Calculated properties

* oxygen on Mo(110): the mean of r²SCAN and BEEF-vdW O adsorption energy at 1/4 ML -4.27 eV, O adsorption energy from 1/4 to 1/2 ML -3.96 eV, O adsorption energy from 1/2 to 1 ML -3.42 eV, change in work function at 1/4 ML 0.05 eV, upright O vibration at 1/4 ML 478 cm⁻¹, energy of swapping the top two layers under oxygen 0.00 eV/atom